Computed values

Crystal, Symmetry, Case, Theory, Result
InGa4P2As3, R3m, -, HSE06, lowest Γ-point phonon frequency excluding acoustic modes (imaginary reported as negative) 44.48 1/cm
diindium pentatelluride, I4/m, -4.5% biaxial (001) strain at constant perpendicular cell length, HSE06, lowest Γ-point phonon frequency excluding acoustic modes (imaginary reported as negative) 43.46 1/cm
Cu2BaBP, I4mm, -, SevenNet-l3i5 (machine-learned potential), lowest Γ-point phonon frequency excluding acoustic modes (imaginary reported as negative) 52.97 1/cm
Pt2Nb, I4/mmm, -, GAM, lowest Γ-point phonon frequency excluding acoustic modes (imaginary reported as negative) 130.1 1/cm
MgGeSe2, R-3m, -, PBEsol, lowest Γ-point phonon frequency excluding acoustic modes (imaginary reported as negative) 69.49 1/cm
PtCa2O4, Pbam, -, PBEsol, lowest Γ-point phonon frequency excluding acoustic modes (imaginary reported as negative) 95.37 1/cm; ε∞ (isotropic average) 5.245; directionally averaged long-wavelength refractive index 2.290
RhLuF6, R-3, -, PET-OMat-S (machine-learned potential), lowest Γ-point phonon frequency excluding acoustic modes (imaginary reported as negative) 88.06 1/cm
MoNbSi4, C2/m, pressurized to 4.5 GPa, PBEsol, lowest Γ-point phonon frequency excluding acoustic modes (imaginary reported as negative) 201.6 1/cm
LiAgSe, Cmme, -, MACE-MPA-0 (machine-learned potential), lowest Γ-point phonon frequency excluding acoustic modes (imaginary reported as negative) 25.61 1/cm
Pb2Tl2S3, C2/m, +1% biaxial strain parallel to (001), rVV10, lowest Γ-point phonon frequency excluding acoustic modes (imaginary reported as negative) 35.44 1/cm
AuAgCu2, P4/mmm, -, HISS, lowest Γ-point phonon frequency excluding acoustic modes (imaginary reported as negative) 99.57 1/cm
PtSrGe2Si, I4mm, -, SevenNet-0 (machine-learned potential), lowest Γ-point phonon frequency excluding acoustic modes (imaginary reported as negative) 68.21 1/cm